Computed values

According to PET-OMAD-S (machine-learned potential), Hg$_4$SeTe$_3$ (space group R3m, rhombohedral) has a C$_{44}$ of 9.81 GPa, a VRH Poisson's ratio of 0.378, a speed of sound (longitudinal, polycrystalline) of 2.701 km s⁻¹, a shear sound speed (polycrystalline) of 1.196 km s⁻¹ and a θ$_D$ from the mean sound velocity of 125.0 K.